| Formula | System | Theory | Remark | Arrhenius activation energy of desorption of the gaseous product (250 °C) [eV] | Log10 of the rate constant of desorption of the gaseous product in s⁻¹ (250 °C) |
|---|---|---|---|---|---|
| amorphous SiO2 with 4.1 OH per nm², carrying the product of O-H* + Mo(C6H6)2 → O-Mo(C6H6)(C6H6·H)* | reaction Mo(C6H6)(C6H6·H)* + H2 → MoH(C6H6)(C6H6·H)* + H* (with that H on an atom that held the fragment, and then MoC12H14 leaves to the gas), A = 1.45 nm², P = 10 Pa | transition-state theory on ωB97M-V//r²SCAN+rVV10 | not checked against measurements; one patch of a glass that a learned potential made; the precursor's own reaction is doubtful; the slab has a lower form; with estimated vibrations | 1.37 | 6.1 |